* GaAlNP (R3m), under biaxial strain of +1% in the (0001) plane: DFT (PBEsol) (remark: without LO-TO splitting) highest Γ-point phonon frequency 665 1/cm
* AgAuAs2O4 (Pm): DFT (PBEsol) (remark: doubtful: the cell and its end members may not have kept one structure) mixing enthalpy with respect to P21/m AuAsO2 and P21/m AgAsO2 -2.926 meV atom⁻¹
* Ba2Sb (Fm-3m), on the lattice of Ba2As: HSEsol electronic density of states near the Fermi level (within about 0.2 eV) 0.477 states/eV per atom, Fermi-surface average of v_F 5.024 10⁵ m/s
* HgIn2PbBr4 (C2/m): HSE06 hybrid DFT average volume per atom 35.4 Å^3/atom
* MgLaNi2Si2 (P-3m1): GAM E_form -0.50 eV/atom
* IrCu3 (Pmm2): WC (remark: doubtful) Fermi-surface average of v_F 3.764 10⁵ m/s
* Au2Ni3AgIn2 (C222): DFT (PBEsol) electronic density of states near the Fermi level (within about 0.4 eV) 0.666 states/eV per atom, VRH shear modulus G 29.20 GPa, aggregate Young's modulus Y (VRH) 82.38 GPa, maximum phonon frequency at Γ (simulation cell) 206.2 1/cm, mixing enthalpy with respect to I-4m2 AuAg2In and I-4m2 AuNi2In 45.99 meV atom⁻¹, Poisson's ratio ν_H in the Hill approximation 0.410
* Sn3O4 (tritin tetroxide) (P21/c): TM calculated minimum direct energy gap 2.082 eV